Calculated properties

r2SCAN on HSE06 geometries gives the Ga_Al-Li_Al complex in AlN (aluminum nitride) (defect charge 0, total spin 1, approximate point group Cs) a net spin on all the Al atoms of 0.00 electrons, a net spin on all the Ga atoms of -0.01 electrons, a net spin on all the Li atoms of 0.06 electrons and a net spin on all the N atoms of 1.95 electrons. r2SCAN on HSE06 geometries gives Al on Ga's site next to Mn on Ga's site in wurtzite GaN in P63mc (charge 0, spin 2, about Cs symmetry) a net spin on all the Al atoms of 0.01 electrons, a net spin on all the Ga atoms of 0.11 electrons, a net spin on all the Mn atoms of 3.72 electrons and a net spin on all the N atoms of 0.15 electrons. HSE06 gives the F_O-Y_Al complex in alpha-Al2O3 (0 charge state, S = 1/2, symmetry close to C1) (remark: this charge is never the stable one) a net spin on all the Al atoms of 0.33 electrons, a net spin on all the F atoms of 0.11 electrons, a net spin on all the O atoms of 0.24 electrons and a net spin on all the Y atoms of 0.31 electrons. PBEsol on HSE06 geometries predicts that the Al_Zr-H_i complex in HfZrO4 (hafnium zirconium oxide) in Pc (spin-1/2 center of approximate C1 symmetry in the +1 charge state, polar o-phase, Hf and Zr ordered on alternate (001) planes) (remark: a lower, rearranged state exists) has a net spin on all the Al atoms of 0.00 electrons, a net spin on all the H atoms of 0.00 electrons, a net spin on all the Hf atoms of -0.01 electrons, a net spin on all the O atoms of 1.02 electrons and a net spin on all the Zr atoms of -0.01 electrons. r2SCAN on HSE06 geometries predicts that the Al_Ge-Al_Ge complex in rutile GeO2 in P42/mnm (defect charge 0, total spin 1, approximate point group Cs) has a net spin on all the Al atoms of -0.02 electrons, a net spin on all the Ge atoms of -0.05 electrons and a net spin on all the O atoms of 2.07 electrons.